| Crystal | Space group | Case | Method | Remark | Distance from the B atom to its nearest neighbour, O (charge +5) [Å] | Displacement of the B atom from the lattice site (charge +5) [Å] | Distance from the B atom to its nearest neighbour, O (charge +3) [Å] | Displacement of the B atom from the lattice site (charge +3) [Å] |
|---|---|---|---|---|---|---|---|---|
| ordered inverse spinel Zn2SnO4 | P4122, #91 | point defect B_{O}, Wyckoff site 8d, coordinated by 2 Zn and 2 Sn at an average distance of 2.11 Å | HSE06 | this charge state isn't settled | 1.38 | 1.97 | 1.36 | 2.61 |